First-principles data

With PBEsol, we obtain for SrCaZnGa [F-43m] (at the lattice parameters of SrCaMgGa) a mean distance to the nearest neighbour of 3.330 Å and a mean distance from the Zn site to its 8 nearest neighbours of 3.330 Å.
Calculations on Ca2Ga2Al2Se7S [Pm] with r2SCAN+rVV10 (remark: doubtful) yield a hole mass (harmonic mean over directions) of 1.101 m_e.
With vdW-DF, we obtain for Hf2SnS4Se2 [P-3m1] (+1.8% [0001]/[1-100] shear strain) an energy relative to the unstrained cell of 0.126 meV/atom and a shear stress of 0.070 GPa.
With SCAN, we obtain for LaBiO2I2 [P4mm] a volume of 26 Å³ per atom.
Calculations on B5N4P [I-4m2] with r2SCAN yield a calculated band gap of 0.8 eV.
With PBEsol, we obtain for Hf3NbC2N2 [Cmmm] a lowest optical phonon at the zone centre (negative if imaginary) of 87.91 cm⁻¹.
With PBEsol, we obtain for Hf3RuN4 [Cmmm] a calculated band gap of 0.0 eV.
With r2SCAN, we obtain for FeCoSi2 [P4/mmm] a density of states within about 0.2 eV of the Fermi level of 0.363 states/eV per atom, a mean Fermi velocity of 4.117 10⁵ m/s, a spin polarisation near the Fermi level of 68.25 % and a largest spin moment on one atom of 0.707 μB.
Calculations on Mg3AuAg2 [P4/mmm] with PBEsol yield a volume of 18 Å³ per atom.
Calculations on Ge5SSeTe3 [Cm] with r2SCAN yield a volume of 26 Å³ per atom.
Calculations on CsBi2F7 [Cmmm] with r2SCAN0 yield a calculated smallest direct gap of 5.931 eV.
Calculations on Pb3Zn2S5 [R3m] with HSE06 yield a calculated smallest direct gap of 1.744 eV.